Calculated properties

At the r²SCAN level, the Sn(Co) defect in D019 Co3Mo in P63/mmc (1 of 18 replaced) (remark: doubtful) shows a N(E) within ~0.4 eV of EF of 0.778 states/eV per atom, a spin polarization near EF of 8.66 %, a total magnetic moment per cell of 9.342 Bohr magnetons and a largest single-site spin moment (m_max) of 1.182 Bohr magnetons.

According to HSE, the Ni(Hf) defect in Hf2Si in I4/mcm (Ni doping level: 6.25%) has a N(E) within ~0.4 eV of EF of 0.440 states/eV per atom.

At the r²SCAN level, the Pd(Ir) defect (13-fold site) in Ir6MnTi5 in Immm (1 of 12 replaced) shows a N(E) within ~0.4 eV of EF of 0.644 states/eV per atom, a spin polarization near EF of -14.88 %, a total magnetic moment per cell of 5.828 Bohr magnetons and a largest single-site spin moment (m_max) of 3.876 Bohr magnetons.

At the DFT-LDA level, ZnAgSc2 in Pmma shows a N(E) within ~0.4 eV of EF of 0.944 states/eV per atom.